Simulation summary

r²SCAN ΔSCF predicts that the nearest metal to an H on metal at an O vacancy holding two H (charge +2) in amorphous mixed oxide of indium, gallium and zinc in the atomic proportions 4:1:1 (remark: not checked against measurements; a learned potential made the glass; some sites aren't minima in HSE06; some sites include a lasting rearrangement of the glass) has a 1-sigma scatter of the In 3d core-electron binding energy shift (ΔCEBE) across 6 sites where the atom concerned is indium of 0.18 eV.